DFT results

| Compound | Case | Functional | Remark | Result |
|---|---|---|---|---|
| OH-terminated a-SiO$_2$, 4.1 OH/nm² | etch step (*O)SiF3 + HCl(g) + H2O(g) → *OH + H2O(g) + SiClF3(g) (HCl breaking the last Si-O back bond, with H2O as the proton's relay; once the site has reacted with 2 HF), initial first coordination shell of one Si: F at 1.56, 1.57, 1.57 Å and O at 1.60 Å, in-plane cell area 1.45 nm² | r²SCAN+rVV10 | this method missed its lab check on barriers; one patch of a glass that a learned potential made; one site of one small amorphous model; the surface is metastable, as it has a lower form | E(TS) − E(adsorbed state) 0.98 eV; TS energy relative to separated reactants -0.12 eV; transition-state energy relative to the adsorbed products 0.30 eV; highest overall barrier between any state and a later state, with the desorption step counted 1.45 eV |
| Si(111), with one Br on each top Si atom | etch step (*Si)3SiBr + HCl(g) → (*Si)2SiBrCl + *SiH (HCl breaking the Si-Si back bond), 1.15 nm² cell | HSE06-D3(BJ)//r²SCAN+rVV10 | r2SCAN+rVV10 missed its lab check on barriers | E$_{act}$ (adsorbed reactants → TS) 3.70 eV; barrier height relative to the separated reactants 3.51 eV; energy barrier for the reverse reaction 1.58 eV; overall energy barrier (largest rise from any state to a later one) 3.70 eV |
| BaF$_2$ (111) surface | ligand transfer F* + BCl3 → Cl* + BFCl2, which hands Cl to a top Ba atom (originally bonded to 7 F), in-plane supercell area: 1.48 nm2 | RPBE//r²SCAN+rVV10 | r2SCAN+rVV10 missed its lab check on barriers; a lower path may exist; the saddle may be that of another motion | E(TS) − E(adsorbed state) -0.03 eV; TS energy relative to separated reactants -0.49 eV; transition-state energy relative to the adsorbed products 0.08 eV |
| β-Si$_3$N$_4$(0001) with Cl and NH coverages of 6.0 and 6.0 nm⁻² | etch step (*N)SiCl3 + Cl2(g) → *NCl + SiCl4(g) (Cl2 breaking the last Si-N back bond; once the site has reacted with 2 HCl), lateral cell size: 1.50 nm² | RPBE//r²SCAN+rVV10 | r2SCAN+rVV10 missed its lab check on barriers; a lower path may exist; includes the strain of a crowded layer | E$_{act}$ (adsorbed reactants → TS) 2.21 eV; barrier height relative to the separated reactants 2.32 eV; backward activation energy E$_a$,b (adsorbed products as reference) 3.48 eV; maximum energy increase from any state to any later state along the reaction path, counting desorption 2.32 eV |